When AlBi₂Rh₃ [P6̄2m] (spin-orbit: if heavy) is calculated with the Boltzmann equation for a metal (on r2SCAN's electron-phonon coupling, with PBEsol's spin-orbit correction), the phonon-limited resistivity at 300 K in r2SCAN, with any correction for spin-orbit coupling is 26.05 μΩ cm, the phonon-limited resistivity at 300 K along the best direction in r2SCAN, with any correction for spin-orbit coupling is 9.91 μΩ cm, the ratio of the highest to the lowest resistivity by direction in r2SCAN, with any correction for spin-orbit coupling is 14.13, the mean free path of electrons at 300 K in r2SCAN, with any correction for spin-orbit coupling is 5.3 nm, the Drude lifetime of the electrons at 300 K in r2SCAN, with any correction for spin-orbit coupling is 8.6 fs and the resistivity at 300 K of a square wire 8 nm wide in r2SCAN, with any correction for spin-orbit coupling is 11.8 μΩ cm.

When AlB₂ReTc [Cmcm] (spin-orbit: if heavy) is calculated with the Boltzmann equation for a metal (on r2SCAN's electron-phonon coupling, with PBEsol's spin-orbit correction), the phonon-limited resistivity at 300 K in r2SCAN, with any correction for spin-orbit coupling is 50.40 μΩ cm, the phonon-limited resistivity at 300 K along the best direction in r2SCAN, with any correction for spin-orbit coupling is 35.58 μΩ cm, the ratio of the highest to the lowest resistivity by direction in r2SCAN, with any correction for spin-orbit coupling is 2.23, the mean free path of electrons at 300 K in r2SCAN, with any correction for spin-orbit coupling is 3.3 nm, the Drude lifetime of the electrons at 300 K in r2SCAN, with any correction for spin-orbit coupling is 6.1 fs and the resistivity at 300 K of a square wire 8 nm wide in r2SCAN, with any correction for spin-orbit coupling is 46.3 μΩ cm.

We ran the Boltzmann equation for a metal (on r2SCAN's electron-phonon coupling, with PBEsol's spin-orbit correction) on Ir₂RhSn₃ [Amm2] (spin-orbit: if heavy) and found that its phonon-limited resistivity at 300 K in r2SCAN, with any correction for spin-orbit coupling is 6.67 μΩ cm, its phonon-limited resistivity at 300 K along the best direction is 2.42 μΩ cm, its ratio of the highest to the lowest resistivity by direction is 26.34, its mean free path of electrons at 300 K in r2SCAN, with any correction for spin-orbit coupling is 23.8 nm, its Drude lifetime of the electrons at 300 K in r2SCAN, with any correction for spin-orbit coupling is 25.7 fs and its resistivity at 300 K of a square wire 8 nm wide in r2SCAN, with any correction for spin-orbit coupling is 4.4 μΩ cm.

When zirconium(III) nitride (ZrN) [P6₃/mmc] (spin-orbit: if heavy) is calculated with phonons alone in r2SCAN, at 300 K, the phonon-limited resistivity at 300 K in r2SCAN, with any correction for spin-orbit coupling is 31.17 μΩ cm and the mean free path of electrons at 300 K in r2SCAN, with any correction for spin-orbit coupling is 17.4 nm.

When CaPt2B [P6222] (spin-orbit: if heavy) is calculated with the Boltzmann equation for a metal (on r2SCAN's electron-phonon coupling, with PBEsol's spin-orbit correction), the phonon-limited resistivity at 300 K in r2SCAN, with any correction for spin-orbit coupling is 69.17 μΩ cm, the phonon-limited resistivity at 300 K along the best direction in r2SCAN, with any correction for spin-orbit coupling is 40.16 μΩ cm, the ratio of the highest to the lowest resistivity by direction in r2SCAN, with any correction for spin-orbit coupling is 2.70, the mean free path of electrons at 300 K in r2SCAN, with any correction for spin-orbit coupling is 3.0 nm, the Drude lifetime of the electrons at 300 K is 7.0 fs and the resistivity at 300 K of a square wire 8 nm wide in r2SCAN, with any correction for spin-orbit coupling is 49.6 μΩ cm.

We ran phonons alone in r2SCAN, at 300 K on CdPd [P4/mmm] (spin-orbit: if heavy) and found that its phonon-limited resistivity at 300 K in r2SCAN, with any correction for spin-orbit coupling is 3.27 μΩ cm and its mean free path of electrons at 300 K in r2SCAN, with any correction for spin-orbit coupling is 38.0 nm.

When TiMoSi4 [P4/mmm] (spin-orbit: if heavy) is calculated with phonons alone in r2SCAN, at 300 K, the phonon-limited resistivity at 300 K in r2SCAN, with any correction for spin-orbit coupling is 22.63 μΩ cm and the mean free path of electrons at 300 K in r2SCAN, with any correction for spin-orbit coupling is 8.3 nm.

We ran phonons alone in r2SCAN, at 300 K on Zr2N [P42/mnm] (spin-orbit: if heavy) and found that its phonon-limited resistivity at 300 K in r2SCAN, with any correction for spin-orbit coupling is 27.26 μΩ cm and its mean free path of electrons at 300 K in r2SCAN, with any correction for spin-orbit coupling is 5.8 nm.

We ran phonons alone in r2SCAN, at 300 K on Ag₃In₃Mg₈ [P4/mmm] (spin-orbit: if heavy) and found that its phonon-limited resistivity at 300 K in r2SCAN, with any correction for spin-orbit coupling is 8.42 μΩ cm and its mean free path of electrons at 300 K in r2SCAN, with any correction for spin-orbit coupling is 14.0 nm.

When ScHf3Os4 [Im-3m] (spin-orbit: if heavy) is calculated with the Boltzmann equation for a metal (on r2SCAN's electron-phonon coupling, with PBEsol's spin-orbit correction), the phonon-limited resistivity at 300 K in r2SCAN, with any correction for spin-orbit coupling is 3.91 μΩ cm, the phonon-limited resistivity at 300 K along the best direction in r2SCAN, with any correction for spin-orbit coupling is 3.91 μΩ cm, the ratio of the highest to the lowest resistivity by direction in r2SCAN, with any correction for spin-orbit coupling is 1.00, the mean free path of electrons at 300 K in r2SCAN, with any correction for spin-orbit coupling is 48.9 nm, the Drude lifetime of the electrons at 300 K is 51.2 fs and the resistivity at 300 K of a square wire 8 nm wide in r2SCAN, with any correction for spin-orbit coupling is 24.1 μΩ cm.

We ran phonons alone in r2SCAN, at 300 K on YZr2N3 [P-3m1] (spin-orbit: if heavy) and found that its phonon-limited resistivity at 300 K in r2SCAN, with any correction for spin-orbit coupling is 18.88 μΩ cm and its mean free path of electrons at 300 K in r2SCAN, with any correction for spin-orbit coupling is 6.4 nm.

When Ag₉C₃Ti₄ [R3̄m] (spin-orbit: if heavy) is calculated with phonons alone in r2SCAN, at 300 K, the phonon-limited resistivity at 300 K in r2SCAN, with any correction for spin-orbit coupling is 9.21 μΩ cm and the mean free path of electrons at 300 K in r2SCAN, with any correction for spin-orbit coupling is 19.0 nm.

When Au₂Li [R3̄m] (spin-orbit: if heavy) is calculated with the Boltzmann equation for a metal (on r2SCAN's electron-phonon coupling, with PBEsol's spin-orbit correction), the phonon-limited resistivity at 300 K in r2SCAN, with any correction for spin-orbit coupling is 5.88 μΩ cm, the phonon-limited resistivity at 300 K along the best direction in r2SCAN, with any correction for spin-orbit coupling is 4.24 μΩ cm, the ratio of the highest to the lowest resistivity by direction in r2SCAN, with any correction for spin-orbit coupling is 6.22, the mean free path of electrons at 300 K in r2SCAN, with any correction for spin-orbit coupling is 17.3 nm, the Drude lifetime of the electrons at 300 K is 13.8 fs and the resistivity at 300 K of a square wire 8 nm wide in r2SCAN, with any correction for spin-orbit coupling is 8.9 μΩ cm.

We ran the Boltzmann equation for a metal (on r2SCAN's electron-phonon coupling, with PBEsol's spin-orbit correction) on Ag₄LuPd₄Y [Amm2] (spin-orbit: if heavy) and found that its phonon-limited resistivity at 300 K in r2SCAN, with any correction for spin-orbit coupling is 7.64 μΩ cm, its phonon-limited resistivity at 300 K along the best direction is 5.10 μΩ cm, its ratio of the highest to the lowest resistivity by direction is 2.54, its mean free path of electrons at 300 K in r2SCAN, with any correction for spin-orbit coupling is 42.6 nm, its Drude lifetime of the electrons at 300 K in r2SCAN, with any correction for spin-orbit coupling is 49.1 fs and its resistivity at 300 K of a square wire 8 nm wide in r2SCAN, with any correction for spin-orbit coupling is 17.3 μΩ cm.

We ran phonons alone in r2SCAN, at 300 K on Ni2GaGe [Pmm2] (spin-orbit: if heavy) and found that its phonon-limited resistivity at 300 K in r2SCAN, with any correction for spin-orbit coupling is 14.44 μΩ cm and its mean free path of electrons at 300 K in r2SCAN, with any correction for spin-orbit coupling is 9.3 nm.

We ran the Boltzmann equation for a metal (on r2SCAN's electron-phonon coupling, with PBEsol's spin-orbit correction) on As₃Lu₄Se [Cmmm] (spin-orbit: if heavy) and found that its phonon-limited resistivity at 300 K in r2SCAN, with any correction for spin-orbit coupling is 16.02 μΩ cm, its phonon-limited resistivity at 300 K along the best direction in r2SCAN, with any correction for spin-orbit coupling is 15.95 μΩ cm, its ratio of the highest to the lowest resistivity by direction in r2SCAN, with any correction for spin-orbit coupling is 1.01, its mean free path of electrons at 300 K in r2SCAN, with any correction for spin-orbit coupling is 15.9 nm, its Drude lifetime of the electrons at 300 K in r2SCAN, with any correction for spin-orbit coupling is 18.0 fs and its resistivity at 300 K of a square wire 8 nm wide in r2SCAN, with any correction for spin-orbit coupling is 32.7 μΩ cm.

We ran phonons alone in r2SCAN, at 300 K on N₄ScYZr₂ [P4/mmm] (spin-orbit: if heavy) and found that its phonon-limited resistivity at 300 K in r2SCAN, with any correction for spin-orbit coupling is 15.97 μΩ cm and its mean free path of electrons at 300 K in r2SCAN, with any correction for spin-orbit coupling is 8.4 nm.

We ran phonons alone in r2SCAN, at 300 K on BaC₇ [Cmmm] (spin-orbit: if heavy) and found that its phonon-limited resistivity at 300 K in r2SCAN, with any correction for spin-orbit coupling is 17.05 μΩ cm and its mean free path of electrons at 300 K in r2SCAN, with any correction for spin-orbit coupling is 9.2 nm.

When B₂GaTi₂ [P6̄m2] (spin-orbit: if heavy) is calculated with phonons alone in r2SCAN, at 300 K, the phonon-limited resistivity at 300 K in r2SCAN, with any correction for spin-orbit coupling is 18.16 μΩ cm and the mean free path of electrons at 300 K in r2SCAN, with any correction for spin-orbit coupling is 9.6 nm.

We ran phonons alone in r2SCAN, at 300 K on L12 Ni3Ge [Pm-3m] (spin-orbit: if heavy) and found that its phonon-limited resistivity at 300 K in r2SCAN, with any correction for spin-orbit coupling is 37.27 μΩ cm and its mean free path of electrons at 300 K in r2SCAN, with any correction for spin-orbit coupling is 10.4 nm.

When P₃TeZr₄ [P6̄m2] (spin-orbit: if heavy) is calculated with the Boltzmann equation for a metal (on r2SCAN's electron-phonon coupling, with PBEsol's spin-orbit correction), the phonon-limited resistivity at 300 K in r2SCAN, with any correction for spin-orbit coupling is 30.98 μΩ cm, the phonon-limited resistivity at 300 K along the best direction in r2SCAN, with any correction for spin-orbit coupling is 25.63 μΩ cm, the ratio of the highest to the lowest resistivity by direction in r2SCAN, with any correction for spin-orbit coupling is 2.07, the mean free path of electrons at 300 K in r2SCAN, with any correction for spin-orbit coupling is 7.0 nm, the Drude lifetime of the electrons at 300 K in r2SCAN, with any correction for spin-orbit coupling is 12.0 fs and the resistivity at 300 K of a square wire 8 nm wide in r2SCAN, with any correction for spin-orbit coupling is 43.0 μΩ cm.

We ran phonons alone in r2SCAN, at 300 K on N₄Sc₃Zr [Cmmm] (spin-orbit: if heavy) and found that its phonon-limited resistivity at 300 K in r2SCAN, with any correction for spin-orbit coupling is 11.16 μΩ cm and its mean free path of electrons at 300 K in r2SCAN, with any correction for spin-orbit coupling is 15.9 nm.

We ran phonons alone in r2SCAN, at 300 K on V2C [Pbcn] (spin-orbit: if heavy) and found that its phonon-limited resistivity at 300 K in r2SCAN, with any correction for spin-orbit coupling is 49.83 μΩ cm and its mean free path of electrons at 300 K in r2SCAN, with any correction for spin-orbit coupling is 4.4 nm.

When CuMg₄Rh [P4/mcc] (spin-orbit: if heavy) is calculated with phonons alone in r2SCAN, at 300 K, the phonon-limited resistivity at 300 K in r2SCAN, with any correction for spin-orbit coupling is 13.81 μΩ cm and the mean free path of electrons at 300 K in r2SCAN, with any correction for spin-orbit coupling is 14.4 nm.

We ran the Boltzmann equation for a metal (on r2SCAN's electron-phonon coupling, with PBEsol's spin-orbit correction) on HfN₃ScZr [I4mm] (spin-orbit: if heavy) and found that its phonon-limited resistivity at 300 K in r2SCAN, with any correction for spin-orbit coupling is 13.50 μΩ cm, its phonon-limited resistivity at 300 K along the best direction in r2SCAN, with any correction for spin-orbit coupling is 12.47 μΩ cm, its ratio of the highest to the lowest resistivity by direction in r2SCAN, with any correction for spin-orbit coupling is 1.30, its mean free path of electrons at 300 K in r2SCAN, with any correction for spin-orbit coupling is 7.9 nm, its Drude lifetime of the electrons at 300 K in r2SCAN, with any correction for spin-orbit coupling is 7.7 fs and its resistivity at 300 K of a square wire 8 nm wide in r2SCAN, with any correction for spin-orbit coupling is 22.9 μΩ cm.

When La3Bi2Te3 [P4/nmm] (spin-orbit: if heavy) is calculated with the Boltzmann equation for a metal (on r2SCAN's electron-phonon coupling, with PBEsol's spin-orbit correction), the phonon-limited resistivity at 300 K in r2SCAN, with any correction for spin-orbit coupling is 31.70 μΩ cm, the phonon-limited resistivity at 300 K along the best direction is 21.15 μΩ cm, the ratio of the highest to the lowest resistivity by direction is 774.10, the mean free path of electrons at 300 K in r2SCAN, with any correction for spin-orbit coupling is 12.0 nm, the Drude lifetime of the electrons at 300 K in r2SCAN, with any correction for spin-orbit coupling is 10.6 fs and the resistivity at 300 K of a square wire 8 nm wide in r2SCAN, with any correction for spin-orbit coupling is 49.7 μΩ cm.

When CoBeAl3 [Cmcm] (spin-orbit: if heavy) is calculated with phonons alone in r2SCAN, at 300 K, the phonon-limited resistivity at 300 K in r2SCAN, with any correction for spin-orbit coupling is 14.52 μΩ cm and the mean free path of electrons at 300 K in r2SCAN, with any correction for spin-orbit coupling is 13.1 nm.

When Al₄PtSi₂Sr [P4/mmm] (spin-orbit: if heavy) is calculated with the Boltzmann equation for a metal (on r2SCAN's electron-phonon coupling, with PBEsol's spin-orbit correction), the phonon-limited resistivity at 300 K in r2SCAN, with any correction for spin-orbit coupling is 30.75 μΩ cm, the phonon-limited resistivity at 300 K along the best direction is 26.71 μΩ cm, the ratio of the highest to the lowest resistivity by direction is 1.65, the mean free path of electrons at 300 K in r2SCAN, with any correction for spin-orbit coupling is 12.2 nm, the Drude lifetime of the electrons at 300 K in r2SCAN, with any correction for spin-orbit coupling is 16.3 fs and the resistivity at 300 K of a square wire 8 nm wide in r2SCAN, with any correction for spin-orbit coupling is 63.4 μΩ cm.

We ran phonons alone in r2SCAN, at 300 K on N₃ScZr₂ [P3̄m1] (spin-orbit: if heavy) and found that its phonon-limited resistivity at 300 K in r2SCAN, with any correction for spin-orbit coupling is 17.07 μΩ cm and its mean free path of electrons at 300 K in r2SCAN, with any correction for spin-orbit coupling is 6.3 nm.

We ran the Boltzmann equation for a metal (on r2SCAN's electron-phonon coupling, with PBEsol's spin-orbit correction) on C49 hafnium disilicide [Cmcm] (spin-orbit: if heavy) and found that its phonon-limited resistivity at 300 K in r2SCAN, with any correction for spin-orbit coupling is 18.29 μΩ cm, its phonon-limited resistivity at 300 K along the best direction is 12.91 μΩ cm, its ratio of the highest to the lowest resistivity by direction is 3.17, its mean free path of electrons at 300 K in r2SCAN, with any correction for spin-orbit coupling is 13.2 nm, its Drude lifetime of the electrons at 300 K in r2SCAN, with any correction for spin-orbit coupling is 18.0 fs and its resistivity at 300 K of a square wire 8 nm wide in r2SCAN, with any correction for spin-orbit coupling is 30.5 μΩ cm.

We ran the Boltzmann equation for a metal (on r2SCAN's electron-phonon coupling, with PBEsol's spin-orbit correction) on SbSc₂Te [P4/mmm] (spin-orbit: if heavy) and found that its phonon-limited resistivity at 300 K in r2SCAN, with any correction for spin-orbit coupling is 26.41 μΩ cm, its phonon-limited resistivity at 300 K along the best direction in r2SCAN, with any correction for spin-orbit coupling is 24.13 μΩ cm, its ratio of the highest to the lowest resistivity by direction in r2SCAN, with any correction for spin-orbit coupling is 1.15, its mean free path of electrons at 300 K in r2SCAN, with any correction for spin-orbit coupling is 6.8 nm, its Drude lifetime of the electrons at 300 K is 10.9 fs and its resistivity at 300 K of a square wire 8 nm wide in r2SCAN, with any correction for spin-orbit coupling is 35.3 μΩ cm.

We ran phonons alone in r2SCAN, at 300 K on MgN₄Ti₄ [I4/m] (spin-orbit: if heavy) and found that its phonon-limited resistivity at 300 K in r2SCAN, with any correction for spin-orbit coupling is 20.21 μΩ cm and its mean free path of electrons at 300 K in r2SCAN, with any correction for spin-orbit coupling is 7.2 nm.